Computed values

| compound | space group | system | method | minimum ΔE_swap for one atom pair (MLIP energies and geometries, no DFT relaxation) [eV] | energy above the parent crystal of the most favorable other chemical ordering, from a machine-learning interatomic potential in cells optimized by it and not by DFT (smallest cells, or any if clearly below the parent) [meV per atom] |
|---|---|---|---|---|---|
| Zr2MnCo4SnSb2 | P3m1 | pair: Sb Sn | a learned potential | 0.11 | 15 |
| CoFeNi2 | P4/mmm | pair: Co Ni | a learned potential | 0.01 | -1 |
| As8Mo3Te8W | P3m1 | pair: Mo W | a learned potential | 0.00 | 0.0 |
| MgN2Sn | R-3m | pair: Mg Sn | a learned potential | 0.63 | 14 |